Computed values

bare (110) face of RuO<sub>2</sub> vs. amorphous HfO<sub>2</sub> with 6.7 OH per nm², initial uptake of tetrakis(dimethylamido)hafnium with no inhibitor, under 10 Pa of precursor by transition-state theory on rev-vdW-DF2//r2SCAN+rVV10 (no better than guessing on published processes) (remark: this method missed its lab check on sticking probabilities; first steps on ideal surfaces, not a film's selectivity; one patch of a glass that a learned potential made; this approach missed its lab check on selectivity; uptake on RuO2(110) may be too high) -> decimal log of the ratio of uptake rates on RuO<sub>2</sub>(110) and on HfO<sub>2</sub> at 150 °C 0.0, decimal log of the ratio of uptake rates on RuO<sub>2</sub>(110) and on HfO<sub>2</sub> at 250 °C 0.0, decimal log of the ratio of uptake rates on RuO<sub>2</sub>(110) and on HfO<sub>2</sub> at 350 °C 0.2